Calculated properties

compound  symmetry  case  functional  result  measured
Th-Rh-Sn compound ThRhSn  P-62m  -  DFT-r2SCAN  crystallographic density D_x 11.13 g/cm3; formation energy with respect to competing phases -113 meV atom⁻¹; energy of cohesion 5.86 eV per atom; total density of states (TDOS) at E_F 0.22 per eV per atom  -
Li-Mg-Ni-Ga compound LiMgNi3Ga  P6_3mc  non-spin-polarized  r2SCAN+rVV10  crystallographic density D_x 5.93 g/cm3; energy of cohesion 3.76 eV per atom; total density of states (TDOS) at E_F 0.585 per eV per atom  -
Gd2H4Te  R-3m  -  DFT-r2SCAN  crystallographic density D_x 7.40 g/cm3; formation energy with respect to competing phases 15 meV atom⁻¹; energy of cohesion 3.75 eV per atom  -
Lu-Pd-Al compound LuPdAl  P-62m  -  DFT-PBE  crystallographic density D_x 8.84 g/cm3; formation energy with respect to competing phases 13 meV atom⁻¹; energy of cohesion 4.63 eV per atom; total density of states (TDOS) at E_F 0.66 per eV per atom  -
tantalum vanadium rhenium boride (TaV2ReB8)  P6/mmm  -  DFT-r2SCAN  crystallographic density D_x 9.23 g/cm3; formation energy with respect to competing phases 208 meV atom⁻¹; energy of cohesion 6.68 eV per atom; total density of states (TDOS) at E_F 0.40 per eV per atom  -
Zr2CCl2  P-3m1  -  r2SCAN+rVV10  crystallographic density D_x 4.82 g/cm3; formation energy with respect to competing phases -129 meV atom⁻¹  -
cesium aluminum tantalum oxide (Cs3Al2TaO7)  P6_3/mmc  -  DFT-r2SCAN  crystallographic density D_x 5.99 g/cm3; formation energy with respect to competing phases 67 meV atom⁻¹; energy of cohesion 5.59 eV per atom  -
bismuth trichloride (BiCl3)  P2_1/c  -  r2SCAN+D4  crystallographic density D_x 4.98 g/cm3  BiCl3 (phase not stated): density = 4.75 g/cm³ (298 K)